Simulation summary

Zr2Hg (I4/mmm) by DFT (r2SCAN) => mean atomic volume 22.4 Å3/atom
Cs2Br5F (P4mm) by r²SCAN+rVV10 => mean atomic volume 39.1 Å3/atom